First-principles data

| formula | system | theory | remark | result |
|---|---|---|---|---|
| amorphous In-Ga-Zn oxide (In:Ga:Zn = 1:1:4) | O atom (of those within 4 Å) whose 1s level changes most at an O vacancy (charge 0) | r²SCAN with a full core hole | such values missed their lab check; a learned potential made the glass; some sites may ionize in a larger cell; some sites include a lasting rearrangement of the glass | centre of gravity of the oxygen K-edge absorption spectrum in the range 528–548 eV (broadened by 1 eV, calibrated to the experimental ZnO peak), mean for the 5 sites with 1 Ga and 3 Zn nearest neighbours 538.56 eV; centre of gravity of the oxygen K-edge absorption spectrum in the range 528–548 eV (broadened by 1 eV, calibrated to the experimental ZnO peak), mean for the 3 sites with 2 In and 2 Zn nearest neighbours 538.50 eV; site-averaged O K-edge XANES centroid for O coordinated by 1 In + 1 Ga + 2 Zn (3 sites, range 528–548 eV, broadening 1 eV, aligned to the experimental ZnO peak) 538.70 eV; mean O K-edge centroid energy for O bonded to 4 Zn (5 sites, 528–548 eV window, 1 eV broadening, calibrated against the experimental ZnO peak) 538.48 eV; E_onset(defect) − E_onset(defect-free) for the O K edge of the same atom, averaged over 25 sites -0.21 eV; minimum signed shift among 25 sites of the O K-edge NEXAFS onset from that of the same atom in the defect-free cell -0.70 eV |
| amorphous indium gallium zinc oxide with an atomic ratio of In:Ga:Zn = 1:4:1 | O atom (of those within 4 Å) whose 1s level changes most at an O vacancy (charge 0) | r²SCAN with half a core hole | such values missed their lab check; a learned potential made the glass; some sites may ionize in a larger cell; some sites include a lasting rearrangement of the glass | centre of gravity of the oxygen K-edge absorption spectrum in the range 528–548 eV (broadened by 1 eV, calibrated to the experimental ZnO peak), mean for the 8 sites with 1 In and 2 Ga nearest neighbours 538.88 eV; site-averaged O K-edge XANES centroid for O coordinated by 1 In + 1 Ga + 1 Zn (3 sites, range 528–548 eV, broadening 1 eV, aligned to the experimental ZnO peak) 538.94 eV; E_onset(defect) − E_onset(defect-free) for the O K edge of the same atom, averaged over 32 sites -0.37 eV; minimum signed shift among 32 sites of the O K-edge NEXAFS onset from that of the same atom in the defect-free cell -1.37 eV; shift in the O K-edge onset energy relative to the same atom in the defect-free structure, highest value among 32 sites 0.64 eV; site-to-site variation in the shift of the oxygen K-edge onset (1σ, 32 sites) 0.40 eV |
| amorphous In-Ga-Zn oxide (In:Ga:Zn = 2:1:3) | random O atom, defect-free | r²SCAN with half a core hole | such values missed their lab check; a learned potential made the glass | mean O K-edge centroid energy for 56 sites (528–548 eV window, 1 eV broadening, calibrated against the experimental ZnO peak) 538.70 eV; O K-edge absorption centroid (528–548 eV, 1 eV broadening, calibrated to the measured ZnO peak, minimum over 56 sites) 537.93 eV; O K-edge XANES centroid energy (max. of 56 sites, range 528–548 eV, broadening 1 eV, calibrated to the expt. ZnO peak) 539.42 eV; site-to-site scatter of the normalized first moment of the O K-edge absorption spectrum (1σ, 56 sites) 0.32 eV; centre of gravity of the oxygen K-edge absorption spectrum in the range 528–548 eV (broadened by 1 eV, calibrated to the experimental ZnO peak), mean for the 3 sites with 1 Ga and 2 Zn nearest neighbours 538.98 eV; centre of gravity of the oxygen K-edge absorption spectrum in the range 528–548 eV (broadened by 1 eV, calibrated to the experimental ZnO peak), mean for the 3 sites with 1 Ga and 3 Zn nearest neighbours 538.77 eV |
| amorphous InGaZnO4 (cooled at 3 K/ps) | random O atom, defect-free | LAK with a full core hole on r²SCAN geometries | such values missed their lab check; a learned potential made the glass | site-averaged O K-edge XANES centroid for O coordinated by 2 In + 1 Ga + 1 Zn (5 sites, range 528–548 eV, broadening 1 eV, aligned to the experimental ZnO peak) 538.35 eV; centre of gravity of the oxygen K-edge absorption spectrum in the range 528–548 eV (broadened by 1 eV, calibrated to the experimental ZnO peak), mean for the 3 sites with 2 In and 2 Zn nearest neighbours 538.30 eV; centre of gravity of the oxygen K-edge absorption spectrum in the range 528–548 eV (broadened by 1 eV, calibrated to the experimental ZnO peak), mean for the 3 sites with 3 In and 1 Zn nearest neighbours 538.19 eV; centre of gravity of the oxygen K-edge absorption spectrum in the range 528–548 eV (broadened by 1 eV, calibrated to the experimental ZnO peak), mean for the 7 sites with 1 In and 2 Ga nearest neighbours 538.63 eV; site-averaged O K-edge XANES centroid for O coordinated by 1 In + 1 Ga + 1 Zn (8 sites, range 528–548 eV, broadening 1 eV, aligned to the experimental ZnO peak) 538.49 eV |